Calculated properties

## tetragonal ZrO2:Ba,W (P42/nmc, 6.25% Ba and 6.25% W relative to all cations), σ = 0, single SQS configuration, Zr28Ba2W2O64
LDA results
remark: not checked against measurements; the tetragonal cell is distorted, and is tetragonal only on average
mean optical permittivity: 5.60

## corundum (Al2O3), Ir_Al center, total magnetic moment 1 μB for q = -1 and 2 μB for q = -2
r²SCAN results
remark: one charge is never the lowest (negative U); the spin is unsure; such barriers missed their lab check, and real ones can be far lower
classical capture barrier from the configuration-coordinate curves (electron capture at charge -1): 0.12 eV

## an isolated pair of neutral F and Cs atoms, lowest electronic state found, relative to the separate atoms
scalar-relativistic ωB97M-V results
remark: not checked against measurements
interaction energy (1.8 Å apart): -2.973 eV
interaction energy (2 Å apart): -4.650 eV

## isolated neutral Y–Xe atom pair, head-on approach along the lowest potential curve found, at the stated c.m. energy
scalar-relativistic Hartree-Fock results
remark: not checked against measurements
distance of closest approach (at 1000 eV): 0.709 Å
distance of closest approach (at 3000 eV): 0.501 Å

## monoclinic (P21/c) Hf0.5Zr0.5O2 with Al on 12.5% of the cation sites and compensating vacancies on 3.12% of the O sites, clamped to the polar phase's (001) plane at +2% biaxial strain, in its own lowest orientation, one quasi-random Hf14Zr14Al4O62 cell
GGA-PBEsol results
remark: not checked against measurements
shortest edge of the pseudocubic cell: 5.071 Å
middle edge of the pseudocubic cell: 5.095 Å
longest edge of the pseudocubic cell: 5.322 Å

## pristine Ru(0001) surface, reaction AlMe2* → AlMe* + Me* (further dissociation; following AlMe3 → AlMe2* + Me*; the grafted Al is bonded to three Ru of the surface), 1.01 nm² simulation cell
rev-vdW-DF2//r2SCAN+rVV10 results
remark: not checked against measurements; a ligand had already left the adsorbed group, unlike in the equation; other bonds change too; the starting fragment isn't quite the equation's; the surface rearranged as it relaxed
reaction energy: 0.51 eV

## adsorbed AlCl on the (111) surface of nickel, periodic surface cell of 0.85 square nanometres
optB88-vdW//rev-vdW-DF2 results
remark: not checked against measurements
mean adsorption energy per adsorbate (negative if bound) (9.4 per nm²): -2.96 eV
mean adsorption energy per adsorbate (negative if bound) (10.6 per nm²): -2.74 eV

## chlorinated monoclinic HfO2(-111), with 9.2 Cl per nm², reaction Hf(py)* + 4 Cl* → Hf vacancy + HfCl4(py)(g) (py = pyridine) at a top Hf atom (originally bonded to 4 O and 3 Cl), 1.31 nm² cell
ωB97M-V//r2SCAN+rVV10 results
remark: not checked against measurements; includes the strain of a crowded layer; may include a rearrangement of the surface
desorption energy of the etch product: 2.33 eV

## ZrO2:(La,Nb) in the polar Pca2₁ phase, on 6.25% and 6.25% of cation sites respectively, σ = 0, single SQS configuration, Zr28La2Nb2O64
r2SCAN+rVV10 results
remark: not checked against measurements
mean optical permittivity: 5.12

## amorphous indium gallium oxide with an atomic In:Ga ratio of 1:5, Ga atom (bonded to 4 O; to 5 O without the defect; 2.17 Å from the defect) at an O vacancy holding one H (charge -1; as H on metal; the missing O was bonded to 3 Ga; nearest metals Ga at 1.8 Å, Ga at 1.9 Å, Ga at 2.2 Å, Ga at 3.3 Å and Ga at 3.9 Å)
HSE06 on r2SCAN geometries results
remark: such values missed their lab check; a learned potential made the glass; metals trap two of the electrons, and in HSE06 such forms are almost never as stable as charge +1
quadrupole coupling C_Q of ⁷¹Ga: 11.4 MHz

## clean RuAl(110) surface, N atom (bonded to O and Co, and to 2 Ru and Al of the surface) of intact adsorbed Co(CO)3(NO), adsorbed at a surface density of 1.00 × 10¹⁴ per cm²
PBEsol ΔSCF on r2SCAN+rVV10 geometries results
remark: its lab check passed, but had no case like this; at best metastable, as a reacted form is lower
core-level N 1s binding energy (from the Fermi level, calibrated to one measured line): 399.77 eV

## SnH3(CF3)⁺ → CF3⁺ + SnH3 (gas phase)
ωB97M-V//ωB97X-D3(BJ) results
remark: not checked against measurements
dissociation energy at 0 K: 1.90 eV

## InGaZnO4 in the amorphous state, Zn atom (bonded to 4 O; 3.68 Å from the defect) at interstitial H (charge +1; as a hydroxyl; nearest metals Ga at 2.4 Å, In at 2.5 Å, In at 2.7 Å, In at 2.9 Å and In at 3.0 Å)
LAK on r2SCAN geometries results
remark: such values missed their lab check; a learned potential made the glass
quadrupole coupling C_Q of ⁶⁷Zn: 34.6 MHz

## the reaction CH3* → CH2* + H* on Si-terminated Mo3Si(110)
r2SCAN+rVV10//rev-vdW-DF2 results
remark: not checked against measurements
reaction energy (each species adsorbed separately): 0.65 eV

## bare AlN(10-10), surface Al atom (bonded to 3 N, and to C of the adsorbate; 0.1 Å above the adsorbate-free surface's top heavy atom) beside intact adsorbed AlMe3, coverage 1.08 per nm²
r2SCAN ΔSCF on r2SCAN+rVV10 geometries results
remark: its lab check passed, but had no case like this; its calibration, in a metal, may not carry over; at best metastable, as a reacted form is lower
core-level Al 2p3/2 binding energy (from the vacuum level of the adsorbate-free surface, calibrated to one measured line): 78.09 eV

## Zn/Hf co-substituted wurtzite AlN with cation-site fractions of 16.7% Zn and 16.7% Hf, (0001)-oriented film at -2% biaxial strain, single Al32Zn8Hf8N48 special quasirandom structure
r²SCAN results
remark: the same calculation in r2SCAN+rVV10 missed its lab check
optical permittivity perpendicular to c: 5.03
optical permittivity along c: 5.26

## clean (010) facet of NiSi (space group No. 62, Pnma setting, b shortest), etch step ClF3(g) → Cl (on 1 Si) + 2 F (each on 1 Si) + F (on 2 Ni) (ClF3 breaking its Cl-F bond), in-plane supercell area: 1.13 nm2
RPBE//r2SCAN+rVV10 results
remark: not checked against measurements; the surface is metastable, as it has a lower form
reaction energy (from the separated reactants to the product): -10.25 eV

## Al2SiO5 in the amorphous state, reaction Al-O + H2O → Al-OH + H-O of one molecule with one Al-O bond, breaking one 1.7 Å bond picked so that both TS and product lie low in energy, where the target Al has 4 bonds to O and the outgoing O has 2 to Al meeting at 126°
r2SCAN+rVV10 results
remark: not checked against measurements; a learned potential made the glass; other bonds change too; the search is unsure in glasses with a metal
energy of the molecule beside the bond before it reacts (relative to the free gas and the empty glass): -1.25 eV

## Σ19 (116)[1-10] symmetric tilt grain boundary in bcc V
LDA + Landauer transport results
remark: the same calculation in r2SCAN missed its lab check; its magnetic state is unsure; may not be converged
specific resistance of one spin channel alone (spin up): 1.13 fΩ m²
specific resistance of one spin channel alone (spin down): 1.13 fΩ m²

## unsupported (111) thin film of fluorite-structured CeO2 (Fm-3m) with 5 cation layers, with 5 adsorbed H2O per face in a 51 Å² surface unit cell
LDA on r2SCAN+rVV10 geometries results
remark: not checked against measurements
energy relative to the bulk cubic (fluorite, Fm-3m) phase and free H2O at 0 K: -229.7 meV per cation

## trigonal CoTe2 [P-3m1]
RPBE + Boltzmann transport with electron-phonon scattering results
remark: the same calculation in r2SCAN missed its lab check; without dispersion, so weakly bound layers or chains may lie too far apart
phonon-limited resistivity at 295 K (along a): 30.1 μΩ cm
phonon-limited resistivity at 295 K (along c): 79.0 μΩ cm
phonon-limited resistivity at 295 K (from the conductivity's mean over directions): 37.9 μΩ cm
electron mean free path at 295 K, as ρλ over the phonon-limited resistivity: 4.36 nm

## a parallel bilayer of HfS2 on ZrS2 in AbC AbC stacking, sites lettered from the bottom, anions in capitals, strained to a common lattice
rev-vdW-DF2 results
remark: not checked against measurements
valence band maximum relative to the vacuum above: -6.511 eV
conduction band minimum relative to the vacuum above: -5.495 eV

## ZB GaAs, O_As–H_i complex, charge +2, atom: As with 4 Ga at 2.40 to 2.51 Å, 3.0 Å from the defect
r2SCAN ΔSCF results
remark: such values missed their lab check; one k-point can split like atoms by about 0.3 eV
core-level As 3d binding-energy shift (relative to the perfect crystal): 0.62 eV
initial-state part of the As 3d shift (relative to the perfect crystal): 0.65 eV
final-state (screening) part of the As 3d shift (relative to the perfect crystal): -0.03 eV

## near-interface O vacancy with added NH, for a-SiO2 on a-InGaZnO4, 5.6 Å from interface 1 on the amorphous SiO2 side
HISS results
remark: one site in one model; shallow levels aren't counted
stable charge with the Fermi level at the VBM of amorphous InGaZnO4: 2 e
stable charge with the Fermi level at the CBM of amorphous InGaZnO4: 0.00 e

## orthorhombic TiSi [Pnma], N bound to the Si vacancy, Si vacancy creation plus N insertion beside 5 Ti, chemical potentials set by N2 gas and pure silicon
r2SCAN+rVV10 on rescaled r2SCAN geometries results
remark: not checked against measurements
solution energy (without zero-point energy): 0.64 eV
solution energy (with zero-point energy from r2SCAN): 0.65 eV

## Co(CH3C(CH2)CH3)Cl adsorbed on Al/Co-terminated CoAl(110)
rev-vdW-DF2 results
C-H bond length within the adsorbate: 1.15 Å
longest C-C bond length within the adsorbate: 1.51 Å
Co-Cl bond length within the adsorbate: 2.16 Å

## TiN(100) slab with N/Ti termination and an adsorbed layer of N atoms, periodic surface cell of 1.07 square nanometres
optB88-vdW//rev-vdW-DF2 results
remark: not checked against measurements; the surface itself rearranges
mean formation energy per adsorbate (3.7 per nm², against N2(g)): 0.96 eV
mean formation energy per adsorbate (5.6 per nm², against N2(g)): 1.03 eV
mean formation energy per adsorbate (7.5 per nm², against N2(g)): 1.08 eV
mean formation energy per adsorbate (9.3 per nm², against N2(g)): 1.09 eV
mean formation energy per adsorbate (11.2 per nm², against N2(g)): 1.11 eV

## H-covered In0.5Ga0.5P(001)-2×2, reaction Al(CH3)3(g) + H* → Al(CH3)2* + CH4(g) (exchange with a surface group; the molecule's C atom bonds to the surface group's H atom, and the rest of the molecule stays on the surface) at a surface P atom, one H on each dimer, 1.28 nm² cell
transition-state theory on r2SCAN+rVV10 results
remark: not checked against measurements; one random arrangement of the alloy
log10 of the rate of crossing the barrier in s⁻¹ (from the gas at 1 Torr, per free site, 400 °C): 2.5
log10 of the rate of crossing the barrier in s⁻¹ (from the gas at 1 Torr, per free site, 550 °C): 2.2
log10 of the rate of crossing the barrier in s⁻¹ (from the gas at 1 Torr, per free site, 700 °C): 2.0
log10 of the rate constant of crossing the barrier in s⁻¹ (from the adsorbed state, 400 °C): 7.2
log10 of the rate constant of crossing the barrier in s⁻¹ (from the adsorbed state, 550 °C): 8.3
log10 of the rate constant of crossing the barrier in s⁻¹ (from the adsorbed state, 700 °C): 9.1

## extra Cu atom in borosilicate glass with four B to 15 Si, q = +2 e, Fermi level in mid-gap, arithmetic mean over the global-minimum sites of the cells
r2SCAN+rVV10 on r2SCAN geometries results
remark: not checked against measurements; the glass is a bond-switching model
solution energy (against bulk Cu): 5.11 eV
solution energy (against a free Cu atom): 0.98 eV

## adsorbed Se atom (Se_ad) on free-standing monolayer 1T-SnSe2
rev-vdW-DF2 results
remark: not checked against measurements
binding energy of the free neutral atom to the sheet (positive if bound): 2.15 eV

## reaction Rh(MeCp)(chd)* + O* → Rh(cyclo[C(CH2)CHCHCHCH])(chd)* + OH* on Rh(211), chd: 1,3-cyclohexadiene
optB88-vdW//rev-vdW-DF2 results
remark: this method puts whole depositions too far uphill; a bond is so stretched that an adsorbate may be little more than its pieces
reaction energy (each species adsorbed separately): -1.67 eV

## gas-phase fragmentation of the SiF2ClI⁻ anion to Cl⁻ and neutral SiF2I
ωB97M-V//ωB97X-D3(BJ) results
remark: not checked against measurements
dissociation energy at 0 K: 2.23 eV